Computed values

When the point defect Fe<sub>Si</sub> in diamond cubic Si is calculated with DD-RSH-CAM, the distance from the Fe atom to its nearest neighbour, Si (charge 0) is 2.42 Å, the displacement of the Fe atom from the lattice site (charge 0) is 0.04 Å, the distance from the Fe atom to its nearest neighbour, Si (charge -1) is 2.41 Å and the displacement of the Fe atom from the lattice site (charge -1) is 0.06 Å.
When the reaction Ru(EtCp)2 → Ru(EtCp)* + EtCp* (Ru(EtCp)2 = bis(ethylcyclopentadienyl)ruthenium) at a full inhibitor layer of (dimethylamino)trimethylsilane (bound by SiMe3(NMe2) → SiC5H14N* + ½ H2; 2.0 per nm²), less one molecule per cell, on Co (0001), bare (at a gas pressure of 10 Pa, in a 1.47 nm² simulation cell) is calculated with transition-state theory on r²SCAN+rVV10 (remark: not checked against measurements; from a constrained structure, not a true saddle; with estimated vibrations), the Arrhenius activation energy of the reaction from the adsorbed state (250 °C) is 0.89 eV, the log10 of the prefactor of the reaction from the adsorbed state in s⁻¹ (250 °C) is 13.1, the log10 of the rate constant of the reaction from the adsorbed state in s⁻¹ (250 °C) is 4.5, the log10 of the reverse rate constant in s⁻¹ (250 °C) is -1.2 and the log10 of the forward rate per site in s⁻¹, ignoring the reverse reaction (250 °C) is 1.7.
We ran HSE06 on r²SCAN+rVV10 geometries on a coherent rutile TiO<sub>2</sub>/SnO<sub>2</sub> multilayer with periodic (100) stacking ((m, n) = (5, 1) cation layers, stress σ = 0, space group P2/m) (remark: not checked against measurements; the rutile cell can't hold a distortion that may lower it) and found that its calculated band gap is 3.44 eV.
We ran r²SCAN+rVV10 on monolayer CuInP<sub>2</sub>S<sub>6</sub> in the CuInP<sub>2</sub>S<sub>6</sub>-type structure (in a form with the mobile ion in the middle plane, moved towards the other metal, on the polar form's lattice) (remark: not checked against measurements) and found that its energy relative to the polar form is 230.16 meV per 10-atom cell.
We ran DD-PBE0 on interstitial chlorine in amorphous gallium zinc oxide (Ga:Zn = 2:1) (at a site where it rests at charge -1 as a chloride ion, with Cl bonded to Ga at 2.36 Å, Fermi level at the conduction band minimum, against ½Cl2) (remark: a learned potential made the glass; not checked against measurements; one site in one model) and found that its formation energy (charge -1) is -2.28 eV.
When polar orthorhombic (Pca21) Hf0.5Zr0.5O2 with Y on 12.5% of the cation sites and Ta on 12.5% of the cation sites (stress-free, one quasi-random Hf12Zr12Y4Ta4O64 cell, single domain, axis 1 the long one and 3 along the polarization as counted from fluorite) is calculated with DFT (r2SCAN) (remark: not checked against measurements), the piezoelectric constant d33 is -2.2 pm/V, the piezoelectric constant d31 is -6.1 pm/V, the piezoelectric constant d32 is -2.1 pm/V, the piezoelectric constant d15 is -4.7 pm/V, the piezoelectric constant d24 is 8.2 pm/V and the piezoelectric constant d33,f of a clamped film (along c) is -4.34 pm/V.
When the F–Kr pair (neutral atoms, isolated) (lowest state found, E<sub>int</sub>/V<sub>nn</sub>, with V<sub>nn</sub> the nuclear repulsion energy) is calculated with scalar-relativistic r²SCAN (remark: not checked against measurements), the screening function (0.45 Å apart) is 0.0880, the screening function (0.5 Å apart) is 0.0728, the screening function (0.6 Å apart) is 0.0511, the screening function (0.7 Å apart) is 0.0353, the screening function (0.8 Å apart) is 0.0237 and the screening function (0.9 Å apart) is 0.0157.
We ran DFT (r2SCAN) on AuAl2 in Fm-3m (fluorite-type structure, in tension along [111], other stresses relaxed) and found that its volume change (at 1% tensile strain) is 0.4 %, its volume change (at 2.5% tensile strain) is 0.9 %, its volume change (at 5% tensile strain) is 1.9 %, its volume change (at 7.5% tensile strain) is 3.0 %, its volume change (at 10% tensile strain) is 4.0 % and its volume change (at 12.5% tensile strain) is 5.1 %.
We ran PBEsol at r²SCAN's lattice on the As<sub>Si</sub>–H<sub>i</sub> center in α-quartz O<sub>2</sub>Si in No. 154 (charge state 0, C1 symmetry) and found that its bond length H-O (at the defect) is 0.990 Å and its distance H···O (to the nearest acceptor that the defect's H faces) is 1.666 Å.
When single Ga atom on freestanding monolayer 1H-WS<sub>2</sub> with one W and three adjacent S atoms removed from the upper face is calculated with RPBE on r²SCAN+rVV10 geometries (remark: the same calculation in r2SCAN+rVV10 missed its lab check), the binding energy (at its deepest site, against the free atom, positive if bound) is 2.14 eV, the energy relative to the free atom (at the transition state for passing through) is -1.29 eV, the energy relative to an adatom on the pristine sheet (at its deepest site) is -1.84 eV and the energy relative to an adatom on the pristine sheet (at the transition state for passing through) is -0.99 eV.
When a Zn atom (bonded to 4 O at 1.97 to 2.02 Å) in amorphous InGaZnO4 of low density (5.53 g/cm³) (defect-free, quenched sample 8) is calculated with r²SCAN with semicore states (remark: such values missed their lab check; a learned potential made the glass), the quadrupole coupling C_Q of ⁶⁷Zn is -19.0 MHz.
We ran r²SCAN-D4/SMD//B3LYP-D4 with 12 explicit outer waters on H⁺ release by C<sub>6</sub>H<sub>19</sub>N<sub>4</sub>⁺ in water to form its conjugate base C<sub>6</sub>H<sub>18</sub>N<sub>4</sub> (ligand, in any protonation state: triethylenetetramine) (remark: the method's mean absolute error on like measurements is 2.0 log units) and found that its pKa at 25 °C is 8.6.